Computed values

Formula  Symmetry  System  Functional  Calculated bandgap energy [eV]  experimental value
iron(II,III) oxide (Fe3O4)  C2/c  -  r2SCAN+U  0.8  -
CaB2S4  I-4  -  PBE0  5.2  -
ordered Ga0.5Al0.5F2  P4/mbm  -  HSE  4.9  -
In(OH)2F·H2O  P21  -  HSE  5.3  -
Ta2TlCsS6  P3m1  -  HSE  0.9  -
cesium tetrafluoroaluminate (CsAlF4)  P4/mmm  -  HSE  9.5  -
Fe2SrO4  Cmc21  -  r²SCAN  2.6  -
Cd2LiCsTe3  Pmm2  -  HSE  1.5  -
SiC2F5  P-1  -  r2SCAN+rVV10  0.7  -
silver tantalate (AgTaO3)  R-3c  -  HSE06 with spin-orbit coupling  3.5  -
BiCsOF2  C2/m  -  r²SCAN  4.0  -
CaZnC2O6  R-3  -  HSE  6.2  -
potassium thioantimonate (K3SbS4)  I-43m  -  HSEsol  3.4  -
K4CdBi2  R-3m  -  HSE  0.9  -
U11N9  C2/m  no spin  r²SCAN  0.0  -
Mg3Ta6O11  P-3m1  no spin  r²SCAN  1.4  -
SrIn4  C2/m  -  GGA-PBE  0.0  -
double perovskite NbLuBa2O6  -  -  HSE  4.5  -
TcBaO3  Pm-3m  -  HSE  2.8  -
KGeCl3  P212121  -  HSE  4.5  -
TcNa2F6  P42/mnm  -  HSE  4.4  -
NbScSrBaO6  P42/m  -  HSE  4.4  -
BiFe3Ti2Sb  Fd-3m  -  GGA-PBEsol  0.0  -
LiSrP  Pnma  -  HSE  1.9  -
MgH(BH4)  P3m1  -  r2SCANh  5.7  -
Fe3NaK2Se4  C2  -  r²SCAN  0.7  -
cadmium silicon phosphide (CdSiP2)  I-42d  -  r²SCAN  1.6  band gap 2.3 eV (chalcopyrite)
thallium indium ditelluride (TlInTe2)  I-4m2  -  GGA-PBE  0.4  TlInTe2 (I4/mcm): band gap 0.86 eV (indirect)
AuRbS  C2/c  -  r2SCAN+rVV10  2.0  -
GeH3Br  P21/c  -  HSE  5.3  -
BPO4  C2221  -  DD-r2SCANH  11.5  -
PdRa3Se5  P21/m  -  r2SCAN+rVV10  0.9  -